Q: What does r2SCAN give for the CoNiBe2(102) surface (Pmc21, no. 26)?
A: The surface energy σ is 2.34 J/m².

Q: What does r²SCAN+D4 give for the Hg2Se(112) surface (Cmcm, no. 63) (remark: perhaps lowered by a distortion)?
A: The surface energy σ is 0.31 J/m².

Q: What does PBEsol give for the Mo2SiAs(11-21) surface (P-6m2, no. 187)?
A: The surface energy σ is 2.39 J/m².

Task: estimate the r2SCAN result for the monoclinic ZnAs2(100) surface.
Answer: surface energy σ 0.42 J/m²

Q: What does r2SCAN give for the La3CuAs2Te2(120) surface (Fdd2, no. 43) (remark: may be polar)?
A: The surface energy σ is 0.82 J/m².

Q: What does r²SCAN+rVV10 give for the (10-11) surface of BaY3(O2)F9 (P-6m2)?
A: The surface energy σ is 0.65 J/m².

Q: What does r²SCAN+rVV10 give for the KInSb4(11-2) surface (C2, no. 5) (remark: may be polar)?
A: The surface energy σ is 0.39 J/m².

Task: estimate the r²SCAN+rVV10 result for the (411) surface of Hg4Sn23 (I-43m) (remark: may be polar).
Answer: surface energy σ 0.70 J/m²

Q: What does r2SCAN give for the BaPd4Sb4(110) surface (I4/m, no. 87) (remark: perhaps lowered by a distortion)?
A: The surface energy σ is 0.53 J/m².

Task: estimate the r²SCAN+rVV10 result for the ordered Ta0.5Nb0.5As(103) surface (Imm2, no. 44).
Answer: surface energy σ 2.32 J/m²

Task: estimate the r2SCAN result for the CuZnS2(11-20) surface (P3m1, no. 156).
Answer: surface energy σ 0.54 J/m²

Task: estimate the r2SCAN result for the NiCu2Al6(103) surface (I4/mmm, no. 139) (without spin polarization).
Answer: surface energy σ 1.46 J/m²